At the r²SCAN+rVV10 level, a sheet of triclinic PtTeCl2 [P-1, no. 2] (1 layer) shows a cleavage energy of 0.3 J m⁻². At the BLYP level, Pb_Al (next to 4 P) in orthorhombic Al4NP3 [Amm2, no. 38] (1 in 24) (remark: doubtful: it includes the strain energy of another functional's geometry) shows a substitution energy E_sub of 3.5 eV. According to HSE06, Pb substituting for Sb in a sheet of Sb2Te3 (25% Pb) has a calculated maximum gap around the Fermi energy of 1.058 eV and a calculated gap between the highest occupied and lowest unoccupied levels of 0.000 eV. According to PBEsol, rhombohedral CuPtF6 [R-3, no. 148] has a S-wave velocity of the polycrystalline material of 1.543 km/s and an elastic-constant Debye temperature T_D of 223.1 K. According to r²SCAN+rVV10, rhombohedral Ru2PtNiAl4(11-20) surface [R-3m, no. 166] (4.2 Å film) has a density of states within about 0.2 eV of the Fermi energy of 0.643 states/eV per atom. At the rev-vdW-DF2 level, monoclinic ordered TaSe2.25S0.75 [Pm, no. 6] shows a mean atomic volume of 21 Å³/atom. At the r²SCAN level, Co2Pd2Ni5 [C2/m] shows a bulk elastic modulus of 203 GPa. According to PET-MAD-S 1.6 (machine-learned potential), cubic Mg6In2N [Fm-3m, no. 225] has a mean atomic volume of 19 Å³/atom. According to MS1, tetragonal SrRuIrGa2(100) surface [I-4m2, no. 119] (8.5 Å film) (remark: doubtful: it includes the strain energy of another functional's geometry) has a surface energy of 1.5 J m⁻². According to HISS, a sheet of monoclinic Hf2SnS5Se [Cm, no. 8] (2 layers) has a calculated minimum direct energy gap of 2.404 eV. At the PET-OMat-S (machine-learned potential) level, Na replacing Sc in rock-salt ScS (site fraction 1/16) shows a substitution energy E_sub of 0.5 eV. At the MS0 level, a (0001) film of Ta5Mo2 (about 13 Å thick ({111} on the underlying cubic axes), with V for the outermost Ta) shows a calculated band-gap energy of 0.0 eV. At the mTASK level, a (100) film of MgSnP (about 9 Å thick (on the ordered crystal's own axes)) shows a vacuum work function of 3.0 eV. At the PBEsol level, Sb substituting for Si in KEuSiS4 [P21/m] (1 in 4) shows a density of states within about 0.4 eV of the Fermi energy of 1.157 states/eV per atom, an electron spin polarization in an energy window around E_F of 91.19 %, a total spin magnetic moment of the cell of 25.01 Bohr magnetons and a maximum site-projected spin moment of 6.463 Bohr magnetons. According to PBEsol, P_In in zinc-blende indium monoarsenide [F-43m, no. 216] (1 in 16) has a substitution energy E_sub of 2.0 eV. According to r²SCAN+SOC, Co_Pt in rhombohedral Y8Pt3PSe4 [R-3m, no. 166] (1 in 6) has a density of states within about 0.4 eV of the Fermi energy of 0.582 states/eV per atom.